Calculated properties

## La2Rh3PtP4 (C222), Au substituting for Rh (4-fold site), 1 in 9
GGA-PBEsol results
lattice constant a: 5.962 Å
lattice constant b: 5.981 Å
lattice constant c: 9.505 Å
mean distance from the doped site to its 4 nearest neighbours: 2.583 Å
change in volume per atom: 1.453 %

## GaCu₂AgSc₄ (R3̄m), Pd at the Ag position, site fraction 1/4
r²SCAN results
lattice constant a: 4.668 Å
lattice constant c: 22.96 Å
mean distance from the doped site to its 8 nearest neighbours: 2.824 Å
change in volume per atom: -0.723 %